formula & space group & case & method & remark & result \\
\hline
Sn5C3Ge2 & P3m1 & - & DFT-LDA & - & density of states within about 0.2 eV of the Fermi level 0.251 states/eV per atom \\
TaWS$_{3}$Se & P3m1 & - & LAK & - & density of states within about 0.2 eV of the Fermi level 0.384 states/eV per atom \\
MgBi$_{2}$ & Cmcm & - & GGA-PBE & - & density of states within about 0.2 eV of the Fermi level 0.527 states/eV per atom \\
SrPbTi2S6 & P4/mmm & at 1 GPa & AM05 & - & density of states within about 0.2 eV of the Fermi level 0.302 states/eV per atom \\
Ge2SiC & P3m1 & at 4 GPa & DFT-LDA & - & density of states within about 0.2 eV of the Fermi level 0.276 states/eV per atom \\
HgZrNSb & P3m1 & - & PBEsol+SOC & doubtful & density of states within about 0.2 eV of the Fermi level 0.197 states/eV per atom \\
IrCo$_{2}$Ni & P$\bar{6}$m2 & - & GGA-PBE & - & density of states within about 0.2 eV of the Fermi level 1.156 states/eV per atom; mean Fermi velocity 2.875 10⁵ m/s; spin polarisation near the Fermi level -31.35 %; largest spin moment on one atom 1.737 μB \\
Mg$_{3}$Li$_{2}$Au & P$\bar{3}$m1 & -1.5% (10$\bar{1}$0) biaxial strain & RPBE & - & density of states within about 0.2 eV of the Fermi level 0.349 states/eV per atom; energy relative to the unstrained cell 2.442 meV/atom; mean in-plane stress, positive in tension -1.398 GPa \\
CoAuTl$_{2}$Al$_{2}$ & R$\bar{3}$m & - & GGA-PBEsol & - & density of states within about 0.2 eV of the Fermi level 0.564 states/eV per atom \\
CoNiSe$_{2}$ & P$\bar{3}$m1 & - & r²SCAN & - & density of states within about 0.2 eV of the Fermi level 0.779 states/eV per atom; mean Fermi velocity 3.409 10⁵ m/s \\
Ni2Pt2GeSi3 & Pm & +0.8% uniaxial strain along [010] & GGA-PBE & doubtful: the k-mesh, or the interpolation on it, may be too coarse & density of states within about 0.2 eV of the Fermi level 0.296 states/eV per atom \\
MnFePt$_{3}$Ni$_{3}$ & P$\bar{4}$m2 & +1.5% (001) biaxial strain & GGA-PBE & - & density of states within about 0.2 eV of the Fermi level 0.657 states/eV per atom; spin polarisation near the Fermi level -28.20 %; largest spin moment on one atom 3.689 μB; energy relative to the unstrained cell 4.441 meV/atom; mean in-plane stress, positive in tension 3.542 GPa \\